Computed values

With PBE0@PBE, we obtain for HfSiO4 in F-43m (same cell size and shape as GeSiO4) a calculated min. direct gap of 7.355 eV.
With DFT (PBE), we obtain for TaMo3As4 in P-6m2 (+2% [0001] uniaxial strain) a mean transverse normal strain of -0.771 %.
Calculations on CdZn2S2Se in P3m1 ((0001)-plane biaxial strain: +1.2%) with DFT (PBEsol) yield an out-of-plane strain normal to (0001) of -0.825 %.
With r2SCAN meta-GGA, we obtain for Ta6C2N in P312 a calculated energy band gap of 0.0 eV.
Calculations on orthorhombic K3SbS4 with DFT-LDA yield an electron band mass of 0.46 m_0.
With SevenNet-0 (machine-learned potential), we obtain for Al3PSb2 in I-4m2 a wavenumber of the lowest-lying optical phonon at the Brillouin zone centre (negative if imaginary) of 58.09 1/cm.
Calculations on MnNi2P in Fm-3m with DFT-LDA yield a density of states N(E) averaged over approximately EF ± 0.2 eV of 0.566 states/eV per atom, an average vF of 3.991 10⁵ m/s, a spin polarization near the Fermi level of 5.34 % and a highest spin moment of any atom of 3.512 Bohr magnetons.
Calculations on Mg2GeSiO6 in Cc with r2SCAN meta-GGA yield a lattice constant a of 10.29 angstrom, a unit cell dimension b of 8.823 angstrom, a c of 5.388 angstrom, a density of 3.612 g/cc, a mean nearest-neighbour distance of 1.740 angstrom and a ∠(a, c) of the conventional cell of 112.7 degrees.
Calculations on HfGeO4 in P-4m2 with DFT-LDA yield a calculated min. direct gap of 0.946 eV.
Calculations on InAl2P3 in I-4m2 (same cell size and shape as InAl2As3) with PBE0@PBE yield a calculated energy band gap of 2.8 eV.
Calculations on Pt2Mo-type VNi2 (+2% strain along [100], no Poisson relaxation) with DFT (PBEsol) yield a wavenumber of the lowest-lying optical phonon at the Brillouin zone centre (negative if imaginary) of 185.8 1/cm.
With PET-MAD-S 1.6 (machine-learned potential), we obtain for Na3YBr6 in Fm-3m (at 4 GPa) a cell volume per atom of 30 Å3/atom.